DFT results

r²SCAN predicts that Cr5B3 (I4/mcm) (+3.38% shear strain between [001] and [100]) has a density of states within about 0.4 eV of the Fermi energy of 0.748 states/eV per atom, an elastic strain energy of 7.367 meV per atom and a shear stress σs of 7.680 GPa.
r²SCAN gives Zr4In2AlGa (Cmmm) a density of states within about 0.4 eV of the Fermi energy of 0.605 states/eV per atom.